Computed values

crystal  space group  method  remark  result  observed
monoclinic Bi4SSeTe4  Cm  PET-MAD-S 1.6+D3(BJ) (machine-learned potential)  -  G_H 16.67 GPa; E_Hill 42.19 GPa; max. Γ phonon freq. (computed cell) 216.4 cm-1; alloy formation enthalpy from the Cm parent compounds Bi4STe5 and Bi4SSe5 -8.010 meV atom⁻¹; ν_H 0.266; longitudinal sound velocity v_l (polycrystalline) 2.640 km/s  -
Al3PAs2  P63mc  MACE-MPA-0 (machine-learned potential)  -  G_H 35.64 GPa; E_Hill 93.93 GPa; elastic constant C11 133.0 GPa; elastic constant C12 66.05 GPa; elastic constant C13 52.89 GPa; elastic constant C33 165.4 GPa  -
U2SbN2  I4/mmm  SevenNet-l3i5 (machine-learned potential)  -  G_H 39.89 GPa; E_Hill 104.9 GPa; elastic constant C11 155.9 GPa; elastic constant C12 102.2 GPa; elastic constant C13 55.44 GPa; elastic constant C33 129.6 GPa  -
Hf4C2AsTe  P-6m2  SevenNet-l3i5 (machine-learned potential)  -  G_H 64.16 GPa; E_Hill 170.6 GPa; elastic constant C11 252.6 GPa; elastic constant C12 118.1 GPa; elastic constant C13 129.7 GPa; elastic constant C33 239.0 GPa  -
Ca2In2Bi3  C2/m  PET-OMAD-S (machine-learned potential)  doubtful: it relaxed to a cell whose proportions differ from the given one's by over 8%  G_H 6.38 GPa; E_Hill 17.87 GPa; ν_H 0.402; longitudinal sound velocity v_l (polycrystalline) 2.372 km/s; v_t (polycrystal) 0.962 km/s; Debye temperature from elastic constants 101.9 K  -
cubic CuH2Rb  Fd-3m  MACE-MPA-0 (machine-learned potential)  -  G_H 20.71 GPa; E_Hill 52.46 GPa; max. Γ phonon freq. (computed cell) 1492 cm-1; ν_H 0.267; longitudinal sound velocity v_l (polycrystalline) 4.014 km/s; v_t (polycrystal) 2.264 km/s  -
trigonal CuPt7Zn  P312  PET-OMAD-S (machine-learned potential)  -  G_H 71.01 GPa; E_Hill 193.7 GPa; max. Γ phonon freq. (computed cell) 200.6 cm-1; alloy formation enthalpy from the P-31m parent compounds Pt7Cu2 and Pt7Zn2 -10.16 meV atom⁻¹; ν_H 0.364; longitudinal sound velocity v_l (polycrystalline) 4.171 km/s  -
CaRuRhAs2  I-4m2  PET-OMAD-S (machine-learned potential)  doubtful: it relaxed to a cell whose proportions differ from the given one's by over 8%  G_H 49.04 GPa; E_Hill 126.3 GPa; elastic constant C11 198.0 GPa; elastic constant C12 78.02 GPa; elastic constant C13 63.52 GPa; elastic constant C33 119.3 GPa  -
monoclinic Al2B6GaMn6  C2/m  SevenNet-l3i5 (machine-learned potential)  -  G_H 95.63 GPa; E_Hill 252.7 GPa; max. Γ phonon freq. (computed cell) 820.7 cm-1; alloy formation enthalpy from the Cmmm parent compounds Mn2AlB2 and Mn2GaB2 0.983 meV atom⁻¹; ν_H 0.321; longitudinal sound velocity v_l (polycrystalline) 7.614 km/s  -
monoclinic Fe2Ni3Pt5  C2/m  PET-OMat-S (machine-learned potential)  -  G_H 106.1 GPa; E_Hill 271.0 GPa; max. Γ phonon freq. (computed cell) 246.4 cm-1; ν_H 0.277; longitudinal sound velocity v_l (polycrystalline) 4.656 km/s; v_t (polycrystal) 2.584 km/s  -
triclinic CaO5SrW  P1  r2SCAN  -  G_H 24.65 GPa; E_Hill 65.95 GPa; alloy formation enthalpy from the C2 parent compounds Ca2WO5 and Sr2WO5 10.49 meV atom⁻¹; ν_H 0.337; longitudinal sound velocity v_l (polycrystalline) 4.477 km/s; v_t (polycrystal) 2.218 km/s  -
trigonal Au3InSc2  P-3m1  PET-OMat-S (machine-learned potential)  -  G_H 26.28 GPa; E_Hill 72.09 GPa; elastic constant C11 149.2 GPa; elastic constant C12 80.22 GPa; elastic constant C13 62.98 GPa; elastic constant C33 137.0 GPa  -
Zr3PtPd2Al3  P-62m  PET-OMat-S (machine-learned potential)  doubtful: it relaxed to a cell whose proportions differ from the given one's by over 8%  G_H 33.77 GPa; E_Hill 93.68 GPa; elastic constant C11 191.6 GPa; elastic constant C12 86.39 GPa; elastic constant C13 135.9 GPa; elastic constant C33 146.1 GPa  -
monoclinic Al8Co2PtRh4Ru  P2/m  PET-OMat-S (machine-learned potential)  -  G_H 84.97 GPa; E_Hill 221.1 GPa; max. Γ phonon freq. (computed cell) 393.4 cm-1; ν_H 0.301; longitudinal sound velocity v_l (polycrystalline) 6.040 km/s; v_t (polycrystal) 3.222 km/s  -
hexagonal Au2MgScSi2  P-6m2  PET-OMat-S (machine-learned potential)  -  G_H 39.54 GPa; E_Hill 104.4 GPa; elastic constant C11 184.1 GPa; elastic constant C12 87.32 GPa; elastic constant C13 60.61 GPa; elastic constant C33 117.6 GPa  -
rhombohedral Rh3Sn4  R-3m  SevenNet-l3i5 (machine-learned potential)  -  G_H 21.76 GPa; E_Hill 61.31 GPa; elastic constant C11 129.0 GPa; elastic constant C12 106.6 GPa; elastic constant C13 97.35 GPa; elastic constant C33 149.4 GPa  -
rhombohedral ScSe2Y  R3m  PET-OMat-S (machine-learned potential)  -  G_H 42.97 GPa; E_Hill 108.8 GPa; elastic constant C11 123.3 GPa; elastic constant C12 45.77 GPa; elastic constant C13 59.06 GPa; elastic constant C33 126.2 GPa  -
tetragonal Ge2Ni2PdSi  P4mm  MACE-MPA-0 (machine-learned potential)  -  G_H 37.34 GPa; E_Hill 101.3 GPa; elastic constant C11 160.4 GPa; elastic constant C12 77.95 GPa; elastic constant C13 96.76 GPa; elastic constant C33 217.6 GPa  -
rhombohedral AsLiSn  R-3m  PBEsol  -  G_H 28.36 GPa; E_Hill 70.01 GPa; elastic constant C11 88.11 GPa; elastic constant C12 33.10 GPa; elastic constant C13 24.87 GPa  -
trigonal AlAuNiZr  P-3m1  SevenNet-0 (machine-learned potential)  -  G_H 27.88 GPa; E_Hill 78.25 GPa; elastic constant C11 170.7 GPa; elastic constant C12 122.3 GPa; elastic constant C13 111.0 GPa; elastic constant C33 182.9 GPa  -
monoclinic CN2Si3W6  P2  PET-MAD-S 1.6 (machine-learned potential)  -  G_H 122.5 GPa; E_Hill 319.3 GPa; max. Γ phonon freq. (computed cell) 659.5 cm-1; alloy formation enthalpy from the Pmm2 parent compounds W2SiN and W2SiC -8.524 meV atom⁻¹; ν_H 0.303; longitudinal sound velocity v_l (polycrystalline) 5.735 km/s  -
tetragonal barium indium oxide  P4/mmm  PBEsol  -  G_H 28.60 GPa; E_Hill 78.63 GPa; elastic constant C11 160.1 GPa; elastic constant C12 151.6 GPa  -
rhombohedral calcium zirconium trioxide  R3c  MACE-MPA-0+D3(BJ) (machine-learned potential)  -  G_H 65.53 GPa; E_Hill 170.5 GPa; elastic constant C11 259.3 GPa; elastic constant C12 120.4 GPa; elastic constant C13 96.34 GPa; elastic constant C33 174.4 GPa  CaZrO3 (Pnma): Young's modulus 180 GPa (ceramic)
monoclinic Au3PdW  Cm  EAM (force field)  -  G_H 31.93 GPa; E_Hill 89.88 GPa; max. Γ phonon freq. (computed cell) 146.5 cm-1; alloy formation enthalpy from the I4/m parent compounds WPd4 and WAu4 -17.28 meV atom⁻¹; ν_H 0.407; longitudinal sound velocity v_l (polycrystalline) 3.438 km/s  -
rhombohedral Ba4HfO12Ru2Sn  R-3m  MACE-MPA-0 (machine-learned potential)  -  G_H 20.77 GPa; E_Hill 58.22 GPa; elastic constant C11 175.3 GPa; elastic constant C12 65.32 GPa; elastic constant C13 58.16 GPa; elastic constant C33 172.6 GPa  -
monoclinic HgSSeZn  Cm  PET-MAD-S 1.6+D3(BJ) (machine-learned potential)  -  G_H 18.49 GPa; E_Hill 50.32 GPa; ν_H 0.361; longitudinal sound velocity v_l (polycrystalline) 3.598 km/s; v_t (polycrystal) 1.679 km/s; Debye temperature from elastic constants 195.5 K  -
Zn5Se2Te3  Imm2  MACE-MPA-0 (machine-learned potential)  -  G_H 21.97 GPa; E_Hill 57.09 GPa; ν_H 0.299; longitudinal sound velocity v_l (polycrystalline) 3.809 km/s; v_t (polycrystal) 2.039 km/s; Debye temperature from elastic constants 225.3 K  -
orthorhombic BeS3Zn2  Imm2  PET-OMAD-S+D3(BJ) (machine-learned potential)  -  G_H 41.83 GPa; E_Hill 108.0 GPa; ν_H 0.291; longitudinal sound velocity v_l (polycrystalline) 6.060 km/s; v_t (polycrystal) 3.289 km/s; Debye temperature from elastic constants 425.9 K  -
orthorhombic Cl4Fr3K  Cmmm  PET-MAD-S 1.6+D3(BJ) (machine-learned potential)  -  G_H 4.04 GPa; E_Hill 11.08 GPa; max. Γ phonon freq. (computed cell) 123.3 cm-1; ν_H 0.370; longitudinal sound velocity v_l (polycrystalline) 2.130 km/s; v_t (polycrystal) 0.968 km/s  -
ZrTiPdIn  P4mm  PET-MAD-S 1.6 (machine-learned potential)  -  G_H 34.11 GPa; E_Hill 91.90 GPa; elastic constant C11 124.7 GPa; elastic constant C12 81.75 GPa; elastic constant C13 88.91 GPa; elastic constant C33 135.8 GPa  -
monoclinic Co2Ni2Pt  C2/m  PET-OMat-S (machine-learned potential)  -  G_H 90.26 GPa; E_Hill 229.9 GPa; ν_H 0.274; longitudinal sound velocity v_l (polycrystalline) 4.906 km/s; v_t (polycrystal) 2.738 km/s; Debye temperature from elastic constants 397.8 K  -
tetragonal Al2GeTe  I-42d  MACE-MPA-0 (machine-learned potential)  -  G_H 21.85 GPa; E_Hill 57.32 GPa; elastic constant C11 70.70 GPa; elastic constant C12 43.05 GPa; elastic constant C13 40.43 GPa; elastic constant C33 67.03 GPa  -